Simulation summary

At the r2SCAN+rVV10 level, an isolated slab with 7 metal-atom layers built from bulk P42/nmc HfO2 in the (100) orientation (indexed on a 3.6 × 3.6 × 5.2 Å cell, bare) (remark: not checked against measurements) shows an eff. coordination no., cation layer 1 from the surface, avg. of both faces of 5.7, an eff. coordination no., cation layer 2 from the surface, avg. of both faces of 6.7, an eff. coordination no., cation layer 3 from the surface, avg. of both faces of 6.0 and an eff. coordination no., cation layer 4 from the surface, avg. of both faces of 7.3.
At the r2SCAN+rVV10 level, a freestanding (001)-oriented ZrO2 thin film 2 cation layers thick, cut from the ferroelectric orthorhombic Pca2_1 phase (polar axis c, with 2 × (O replaced by 2 F) on each face per 27 Å² cell, faces named by its polarization as cut) (remark: not checked against measurements; the film left that phase as it relaxed, and what it became depends on the search) shows a cation layer 1 effective coordination number (layers numbered from the +P face) of 6.9 and a cation layer 2 effective coordination number (layers numbered from the +P face) of 6.9.